1. Hf₄C₂Bi (space group R3̄m, rhombohedral): r²SCAN Fermi-level DOS projected onto Hf 5d orbitals (per eV per Hf atom) 0.65, Fermi-level DOS projected onto C 2p orbitals (per eV per C atom) 0.12, Fermi-level DOS projected onto Bi 6s orbitals (per eV per Bi atom) 0.034, Fermi-level DOS projected onto Bi 6p orbitals (per eV per Bi atom) 0.30
2. Mg₃Rh₂ (space group P4/mbm, tetragonal): r²SCAN Fermi-level DOS projected onto Rh 4d orbitals (per eV per Rh atom) 0.27
3. Sc8AsP3Se4 (space group R-3m): r²SCAN Fermi-level DOS projected onto Sc 3d orbitals (per eV per Sc atom) 0.70, Fermi-level DOS projected onto As 4s orbitals (per eV per As atom) 0.003, Fermi-level DOS projected onto As 4p orbitals (per eV per As atom) 0.067, Fermi-level DOS projected onto P 3p orbitals (per eV per P atom) 0.055, Fermi-level DOS projected onto Se 4p orbitals (per eV per Se atom) 0.073
4. Ta₃Nb₄Co₆ (space group R3̄m, rhombohedral): r²SCAN Fermi-level DOS projected onto Ta 5d orbitals (per eV per Ta atom) 0.62, Fermi-level DOS projected onto Nb 4d orbitals (per eV per Nb atom) 0.97, Fermi-level DOS projected onto Co 3d orbitals (per eV per Co atom) 0.76
5. Sr2Pd6GaSi (space group C2/m): r²SCAN Fermi-level DOS projected onto Sr 4d orbitals (per eV per Sr atom) 0.18, Fermi-level DOS projected onto Pd 4d orbitals (per eV per Pd atom) 0.16, Fermi-level DOS projected onto Ga 4s orbitals (per eV per Ga atom) 0.029, Fermi-level DOS projected onto Ga 4p orbitals (per eV per Ga atom) 0.43, Fermi-level DOS projected onto Si 3p orbitals (per eV per Si atom) 0.50
6. CaInSb (space group I4/mmm, tetragonal): r2SCAN+rVV10 Fermi-level DOS projected onto Ca 3d orbitals (per eV per Ca atom) 0.25, Fermi-level DOS projected onto In 5s orbitals (per eV per In atom) 0.46, Fermi-level DOS projected onto In 5p orbitals (per eV per In atom) 0.15, Fermi-level DOS projected onto Sb 5s orbitals (per eV per Sb atom) 0.032, Fermi-level DOS projected onto Sb 5p orbitals (per eV per Sb atom) 0.90
7. Mn7AuN2 (space group P4/mmm): r²SCAN Fermi-level DOS projected onto Mn 3d orbitals (per eV per Mn atom) 0.32, Fermi-level DOS projected onto Au 5d orbitals (per eV per Au atom) 0.052, Fermi-level DOS projected onto N 2p orbitals (per eV per N atom) 0.053
8. Sc₂IrGa₂ (space group P4/mbm, tetragonal): r²SCAN Fermi-level DOS projected onto Sc 3d orbitals (per eV per Sc atom) 0.67, Fermi-level DOS projected onto Ir 5d orbitals (per eV per Ir atom) 0.38, Fermi-level DOS projected onto Ga 4s orbitals (per eV per Ga atom) 0.006, Fermi-level DOS projected onto Ga 4p orbitals (per eV per Ga atom) 0.24
9. TaPd4Zn5 (space group P4/mmm): r²SCAN Fermi-level DOS projected onto Ta 5d orbitals (per eV per Ta atom) 0.87, Fermi-level DOS projected onto Pd 4d orbitals (per eV per Pd atom) 0.14, Fermi-level DOS projected onto Zn 3d orbitals (per eV per Zn atom) 0.009
10. Sr₂NiO₄ (space group Fd3̄m, cubic): r2SCAN+U Fermi-level DOS projected onto Sr 4d orbitals (per eV per Sr atom) 0.070, Fermi-level DOS projected onto Ni 3d orbitals (per eV per Ni atom) 0.54, Fermi-level DOS projected onto O 2p orbitals (per eV per O atom) 0.68
11. ZrTi₃Zn (space group Cmcm, orthorhombic): r²SCAN Fermi-level DOS projected onto Zr 4d orbitals (per eV per Zr atom) 0.71, Fermi-level DOS projected onto Ti 3d orbitals (per eV per Ti atom) 0.98, Fermi-level DOS projected onto Zn 3d orbitals (per eV per Zn atom) 0.017
12. MgZrZn₃ (space group Cmcm, orthorhombic): r²SCAN Fermi-level DOS projected onto Zr 4d orbitals (per eV per Zr atom) 1.26, Fermi-level DOS projected onto Zn 3d orbitals (per eV per Zn atom) 0.012
13. YMg₄Pd (space group Pmma, orthorhombic): r²SCAN Fermi-level DOS projected onto Y 4d orbitals (per eV per Y atom) 1.45, Fermi-level DOS projected onto Pd 4d orbitals (per eV per Pd atom) 0.11
14. ScRhIn₂ (space group Cmcm, orthorhombic): r²SCAN Fermi-level DOS projected onto Sc 3d orbitals (per eV per Sc atom) 0.66, Fermi-level DOS projected onto Rh 4d orbitals (per eV per Rh atom) 0.35, Fermi-level DOS projected onto In 5s orbitals (per eV per In atom) 0.046, Fermi-level DOS projected onto In 5p orbitals (per eV per In atom) 0.35
15. Ti₄C₂SeS (space group P6̄m2, hexagonal): r²SCAN Fermi-level DOS projected onto Ti 3d orbitals (per eV per Ti atom) 0.46, Fermi-level DOS projected onto C 2p orbitals (per eV per C atom) 0.023, Fermi-level DOS projected onto Se 4p orbitals (per eV per Se atom) 0.032, Fermi-level DOS projected onto S 3p orbitals (per eV per S atom) 0.024
16. Zr₃RuRh₂Ga₃ (space group P6̄2m, hexagonal): r²SCAN Fermi-level DOS projected onto Zr 4d orbitals (per eV per Zr atom) 0.73, Fermi-level DOS projected onto Ru 4d orbitals (per eV per Ru atom) 0.36, Fermi-level DOS projected onto Rh 4d orbitals (per eV per Rh atom) 0.34, Fermi-level DOS projected onto Ga 4s orbitals (per eV per Ga atom) 0.014, Fermi-level DOS projected onto Ga 4p orbitals (per eV per Ga atom) 0.44
17. BaAuSb (space group P6₃/mmc, hexagonal): r2SCAN+rVV10 Fermi-level DOS projected onto Ba 5d orbitals (per eV per Ba atom) 0.013, Fermi-level DOS projected onto Au 5d orbitals (per eV per Au atom) 0.012, Fermi-level DOS projected onto Sb 5s orbitals (per eV per Sb atom) 0.004, Fermi-level DOS projected onto Sb 5p orbitals (per eV per Sb atom) 0.048
18. Ag4BiF8 (space group R-3m): r²SCAN Fermi-level DOS projected onto Ag 4d orbitals (per eV per Ag atom) 0.93, Fermi-level DOS projected onto Bi 6s orbitals (per eV per Bi atom) 0.002, Fermi-level DOS projected onto Bi 6p orbitals (per eV per Bi atom) 0.005, Fermi-level DOS projected onto F 2p orbitals (per eV per F atom) 0.23
19. Ca₂NiRhSb₂ (space group Ibam, orthorhombic): r²SCAN Fermi-level DOS projected onto Ca 3d orbitals (per eV per Ca atom) 0.31, Fermi-level DOS projected onto Ni 3d orbitals (per eV per Ni atom) 0.73, Fermi-level DOS projected onto Rh 4d orbitals (per eV per Rh atom) 0.77, Fermi-level DOS projected onto Sb 5s orbitals (per eV per Sb atom) 0.021, Fermi-level DOS projected onto Sb 5p orbitals (per eV per Sb atom) 0.48
20. ZrIn₃ (space group Pm3̄m, cubic): r²SCAN Fermi-level DOS projected onto Zr 4d orbitals (per eV per Zr atom) 0.84, Fermi-level DOS projected onto In 5s orbitals (per eV per In atom) 0.12, Fermi-level DOS projected onto In 5p orbitals (per eV per In atom) 0.21
21. Sc₄C₂As (space group Cmcm, orthorhombic): r²SCAN Fermi-level DOS projected onto Sc 3d orbitals (per eV per Sc atom) 0.25, Fermi-level DOS projected onto C 2p orbitals (per eV per C atom) 0.030, Fermi-level DOS projected onto As 4s orbitals (per eV per As atom) 0.001, Fermi-level DOS projected onto As 4p orbitals (per eV per As atom) 0.044
22. Sr₂PdGa₅ (space group Cmcm, orthorhombic): r²SCAN Fermi-level DOS projected onto Sr 4d orbitals (per eV per Sr atom) 0.22, Fermi-level DOS projected onto Pd 4d orbitals (per eV per Pd atom) 0.12, Fermi-level DOS projected onto Ga 4s orbitals (per eV per Ga atom) 0.029, Fermi-level DOS projected onto Ga 4p orbitals (per eV per Ga atom) 0.23
23. BaEuAg₂ (space group Pmn2₁, orthorhombic): r²SCAN Fermi-level DOS projected onto Ba 5d orbitals (per eV per Ba atom) 0.85, Fermi-level DOS projected onto Eu 5d orbitals (per eV per Eu atom) 0.72, Fermi-level DOS projected onto Eu 4f orbitals (per eV per Eu atom) 0.21, Fermi-level DOS projected onto Ag 4d orbitals (per eV per Ag atom) 0.026
24. CuPd2F11 (space group Ibam): r2SCAN+rVV10 Fermi-level DOS projected onto Cu 3d orbitals (per eV per Cu atom) 0.62, Fermi-level DOS projected onto Pd 4d orbitals (per eV per Pd atom) 1.62, Fermi-level DOS projected onto F 2p orbitals (per eV per F atom) 0.55
25. Rh3Pd2B2 (space group C2/m): r²SCAN Fermi-level DOS projected onto Rh 4d orbitals (per eV per Rh atom) 1.29, Fermi-level DOS projected onto Pd 4d orbitals (per eV per Pd atom) 0.52, Fermi-level DOS projected onto B 2p orbitals (per eV per B atom) 0.10
26. Y₃Ir₄P₄ (space group Immm, orthorhombic): r²SCAN Fermi-level DOS projected onto Y 4d orbitals (per eV per Y atom) 0.37, Fermi-level DOS projected onto Ir 5d orbitals (per eV per Ir atom) 0.24, Fermi-level DOS projected onto P 3p orbitals (per eV per P atom) 0.13
27. LaIn₂S₄ (space group Cmcm, orthorhombic): r²SCAN Fermi-level DOS projected onto La 5d orbitals (per eV per La atom) 0.21, Fermi-level DOS projected onto La 4f orbitals (per eV per La atom) 0.065, Fermi-level DOS projected onto In 5s orbitals (per eV per In atom) 0.36, Fermi-level DOS projected onto In 5p orbitals (per eV per In atom) 0.045, Fermi-level DOS projected onto S 3p orbitals (per eV per S atom) 0.12
28. Hf₁₀NbAlSb₄ (space group I422, tetragonal): r²SCAN Fermi-level DOS projected onto Hf 5d orbitals (per eV per Hf atom) 0.94, Fermi-level DOS projected onto Nb 4d orbitals (per eV per Nb atom) 0.86, Fermi-level DOS projected onto Al 3p orbitals (per eV per Al atom) 0.28, Fermi-level DOS projected onto Sb 5s orbitals (per eV per Sb atom) 0.018, Fermi-level DOS projected onto Sb 5p orbitals (per eV per Sb atom) 0.11
29. Ca₂Pd₂Au₁₅ (space group R3̄m, rhombohedral): r²SCAN Fermi-level DOS projected onto Ca 3d orbitals (per eV per Ca atom) 0.20, Fermi-level DOS projected onto Pd 4d orbitals (per eV per Pd atom) 0.28, Fermi-level DOS projected onto Au 5d orbitals (per eV per Au atom) 0.086
30. Sc₃Mg₄Au₄ (space group Immm, orthorhombic): r²SCAN Fermi-level DOS projected onto Sc 3d orbitals (per eV per Sc atom) 0.92, Fermi-level DOS projected onto Au 5d orbitals (per eV per Au atom) 0.053
31. Zr2Mn5B4 (space group Fmmm): r²SCAN Fermi-level DOS projected onto Zr 4d orbitals (per eV per Zr atom) 0.63, Fermi-level DOS projected onto Mn 3d orbitals (per eV per Mn atom) 0.56, Fermi-level DOS projected onto B 2p orbitals (per eV per B atom) 0.12
32. CaZn₆Ga₆ (space group Immm, orthorhombic): r²SCAN Fermi-level DOS projected onto Ca 3d orbitals (per eV per Ca atom) 0.24, Fermi-level DOS projected onto Zn 3d orbitals (per eV per Zn atom) 0.011, Fermi-level DOS projected onto Ga 4s orbitals (per eV per Ga atom) 0.10, Fermi-level DOS projected onto Ga 4p orbitals (per eV per Ga atom) 0.25